DFT results

Formula & Space group & Case & Method & Remark & Result \\
\hline
orthorhombic ordered Hf0.25Zr0.25Ti0.5O2 & Pmmm & (001) in-plane biaxial strain of +2% & DFT-r2SCAN & doubtful & electron band mass 1.08 m₀ \\
tetragonal Au4NI & I-4m2 & - & PET-MAD-S 1.6 (machine-learned potential) & - & V/N 20.0 Å³ per atom \\
trigonal ordered Ge0.375Si0.625 & P3m1 & (0001) in-plane biaxial strain of -1.5% & DFT-HSE06 & - & theoretical minimum direct energy gap 1.538 eV \\
orthorhombic tantalum niobium nitride (Ta2NbN3) & Imm2 & - & DFT-PBEsol & - & V/N 10.7 Å³ per atom \\
orthorhombic intermetallic MnPdNi2 & Pmmm & keeping the MnFeNi2 lattice & DFT-r2SCAN & - & density of states within about 0.4 eV of the Fermi energy 0.896 states/eV per atom; maximum site-projected spin moment 3.338 Bohr magnetons \\
tetragonal intermetallic NiCuAl4 & P4/mmm & - & MACE-MPA-0 (machine-learned potential) & - & V/N 15.8 Å³ per atom \\
germanium monoselenide & - & 2D sheet, in-plane εxx = εyy = +0.5% & DFT-r2SCAN & - & E_vac − E_VBM 4.28 eV \\
rhombohedral vanadium tungsten nitride (VW2N3) & R32 & ordering with R32 symmetry, 67% of pairs unlike & DFT (LDA) & - & V/N 9.3 Å³ per atom \\